cubic GaAs, Va_As-Va_Ga associate, charge +1, spin 1/2, about Cs symmetry, nucleus: As with 4 Ga at 2.45 to 2.47 Å, 4.06 Å from the atom with the most spin
functional: HSE06
remark: sensitive to the k-mesh
net spin on the atom (in its Voronoi cell): 0.041 electrons
net s spin on the atom (in its PAW sphere): 0.001 electrons
net p spin on the atom (in its PAW sphere): 0.024 electrons

TiN(100) (clean surface), inhibitor layer of CF3COOH (bound by CF3COOH → C2O2F3* + ½ H2), 1.78 nm² cell
functional: RPBE//r2SCAN+rVV10
remark: r2SCAN+rVV10 missed its lab check on layers' densities and losses
reaction energy per added molecule (from 0 to 0.6 per nm²): -1.79 eV
reaction energy per added molecule (from 0.6 to 1.1 per nm²): -1.60 eV
reaction energy per added molecule (from 1.1 to 1.7 per nm²): -1.61 eV
reaction energy per added molecule (from 1.7 to 2.2 per nm²): -1.41 eV
reaction energy per added molecule (from 2.2 to 3.4 per nm²): -1.30 eV
reaction energy per added molecule (from 3.4 to 3.9 per nm²): -0.65 eV

argutite (GeO₂), S_O
functional: r2SCAN with HSE06 band edges
remark: such peaks were too low in GaN
emission peak if radiative (electron capture at charge +1): 1.37 eV

bare Mo(110) substrate, ordered monolayer of the alcohol C12H26O (R-OH → RO* + ½ H2, R = dodecyl), 3.58 molecules per nm², 1 per cell
functional: rev-vdW-DF2
remark: this kind of calculation missed its lab check; such changes were mostly too negative
change in work function on coating: -1.65 eV

In-Ga-Zn oxide (amorphous, 1:1:4 metal atomic ratio), O atom (bonded to 1 Ga and 3 Zn; 2.87 Å from the defect) at an O vacancy holding one H (charge +1; as H on metal; the missing O was bonded to 2 Ga and 1 Zn; nearest metals Zn at 1.9 Å, Ga at 1.9 Å, Ga at 1.9 Å, Ga at 3.2 Å and Ga at 3.4 Å)
functional: HSE06 on r2SCAN geometries
remark: such values missed their lab check; a learned potential made the glass
quadrupole coupling C_Q of ¹⁷O: -3.15 MHz

CH₂CHCHC* decomposition to CHCHCHC* + H* on the Si termination of C49-TiSi₂(021) in the a < c < b cell setting
functional: harmonic transition-state theory on r2SCAN+rVV10//rev-vdW-DF2
remark: the same calculation in rev-vdW-DF2 missed its lab check on barriers
log10 of the forward rate constant in s⁻¹ (200 °C): 3.9
log10 of the forward rate constant in s⁻¹ (300 °C): 5.5
log10 of the forward rate constant in s⁻¹ (400 °C): 6.7
log10 of the backward rate constant in s⁻¹ (300 °C, per site at unit coverages): 5.6

Ga₂O₃ in the amorphous phase, O atom (bonded to 4 Ga; 3.50 Å from the defect) at an O vacancy (charge +2; the missing O was bonded to 3 Ga; nearest metals Ga at 2.1 Å, Ga at 2.4 Å, Ga at 3.0 Å, Ga at 3.2 Å and Ga at 3.5 Å)
functional: r2SCAN
remark: not checked against measurements; a learned potential made the glass; the structure isn't a minimum in HSE06; includes a lasting rearrangement of the glass; without the cell's charged background, about 0.2 eV higher per unit of positive charge; with the core hole its sign may differ
initial-state O 1s binding-energy shift (relative to its element's mean in the defect-free film): 0.33 eV
initial-state O 1s binding-energy shift (relative to the same atom without the defect): 0.04 eV

dissociative electron attachment to gas-phase RuO₂H₂ yielding O⁻ and Ru(O)H₂
functional: r2SCAN-D4//ωB97X-D3(BJ)
remark: not checked against measurements
thermochemical threshold energy at 0 K: 4.13 eV